DFT results

Sr₂SiO₄ (space group Fddd, No. 70), (001)-oriented surface, film 6.4 angstroms in thickness by HSE06 hybrid DFT -> calculated electronic band gap 4.78 eV
Li2Ag2TiS4 (space group I-42m), Sb substituting for Ti, 1 in 4 by DFT (PBEsol) -> calculated width of the largest electronic gap close to E_F 1.082 eV, calculated energy gap between occupied and unoccupied states 0.101 eV
Co₆Ni₇Cu (space group P3m1, No. 156), Zn replacing Co (site 1 of 6), dopant: Zn, 16.7% by PBEsol+SOC -> density of states within about 0.4 eV of the Fermi energy 1.135 states/eV per atom, total spin moment m_s of the cell 11.66 μ_B, largest atomic spin magnetic moment 1.707 μ_B, largest orbital moment magnitude on any atom 0.074 μ_B
Ba₂Zn₄Ga₃Si (space group P4̄m2, No. 115), neutral missing Zn atom (site 3 of 3), relative to the pure elements, supercell of 30 atoms by r2SCAN meta-GGA -> formation enthalpy 0.97 eV
Ti4AuGaC2 (space group P-6m2) by DFT (PBEsol) -> density of states within about 0.2 eV of the Fermi energy 0.629 states/eV per atom, arithmetic mean of the Voigt and Reuss shear moduli 88.60 GPa, VRH-averaged elastic modulus E 225.0 GPa, elastic modulus C11 292.4 GPa, elastic modulus C12 115.8 GPa, elastic modulus C13 85.44 GPa
In₂Al₂N₃P (space group Pm, No. 6), neutral missing In atom (next to 2 N and 2 P), biaxially strained by -2.4% in the (001) plane (ordered-cell indices), supercell of 32 atoms, chemical potentials of the pure elements by MACE-MPA-0 (machine-learned potential) -> formation enthalpy -0.49 eV
Hf₂TiGa₂ (space group P4/mbm, No. 127), (100)-oriented surface, film 6.9 angstroms in thickness by HSE06 hybrid DFT -> work function φ 4.01 eV
MnRhP (space group Pnma, No. 62), (001)-oriented surface, film 7.0 angstroms in thickness by DFT (PBEsol) -> magnetic moment 1.08 μB per atom
Sc₂W₂C₃ (space group C2/m, No. 12), (001)-oriented surface, film 10.3 angstroms in thickness by r2SCAN meta-GGA -> surface energy σ 2.28 J m-2
RhZn₂Ga (space group P6₃/mmc, No. 194) by HSE06 hybrid DFT (remark: doubtful: it includes the strain energy of another functional's geometry) -> enthalpy of formation -0.46 eV per atom
TiZn₃ (space group P6₃/mmc, No. 194), (0001)-oriented surface, film 8.5 angstroms in thickness by MS0 (remark: doubtful: it includes the strain energy of another functional's geometry) -> surface energy σ 1.54 J m-2
Mg2Ir2Si (space group P4/mbm), (100) surface, 12.2 Å film by r2SCAN meta-GGA -> mean nearest-neighbour distance 2.455 Å, film thickness (nucleus to nucleus) 11.31 Å, smallest interatomic separation 2.216 Å
Mg₈PdAu₂ (space group Immm, No. 71), (001)-oriented surface, film 18.7 angstroms in thickness by r2SCAN+SOC (remark: doubtful: it includes the strain energy of another functional's geometry) -> surface energy σ 0.99 J m-2
HfPdAu₂ (space group Pmmn, No. 59), (001)-oriented surface, film 20.0 angstroms in thickness by DFT (PBEsol) -> work function φ 4.68 eV
CaLaPt4Sn2 (space group P-6m2), neutral Ca interstitial, 32-atom cell by DFT (PBEsol) -> density of states within about 0.4 eV of the Fermi energy 0.452 states/eV per atom
RbAgS₃ (space group C2/c, No. 15) by HSE06 hybrid DFT -> crystallographic density D_x 3.250 g/cm^3, mean nearest-neighbour distance 2.392 Å, cell length a 6.320 Å, lattice constant b 12.83 Å, unit cell dimension c 7.601 Å, β (conventional cell) 106.3 deg
MnAuO₃ (space group P2₁/m, No. 11), (100)-oriented surface, film 17.8 angstroms in thickness by r2SCAN meta-GGA (remark: not the ground state) -> largest atomic spin magnetic moment 3.384 μ_B
Ta2PdC (space group R-3m), neutral N interstitial, 28-atom cell by r2SCAN meta-GGA -> density of states within about 0.4 eV of the Fermi energy 0.483 states/eV per atom
ZrTiGe₂O₈ (space group Cmm2, No. 35) by rigid-ion Morse (force field) -> atomic volume 10.5 Å^3/atom
FePt₄ (space group I4/m, No. 87) by MEAM (force field) -> softest optical mode frequency at q = 0 (negative if unstable) 108.4 1/cm
Hf₂ZrTiN₄ (space group R3̄m, No. 166), (112̄0)-oriented surface, film 7.9 angstroms in thickness by DFT (PBEsol) -> surface energy σ 2.97 J m-2
MgCoAs (space group Pnma, No. 62), (110)-oriented surface, film 5.0 angstroms in thickness by PBEsol+SOC -> magnetic moment 0.39 μB per atom
MgCdZn₂Se₄ (space group P3m1, No. 156), neutral Zn self-interstitial, relative to the pure elements, supercell of 32 atoms by r2SCAN meta-GGA -> formation enthalpy 2.25 eV
ZrTiTa₂N₄ (space group Pmm2, No. 25), neutral antisite Ta on the Ti sublattice, 32-atom supercell by MS-PBEl -> density of states within about 0.4 eV of the Fermi energy 0.341 states/eV per atom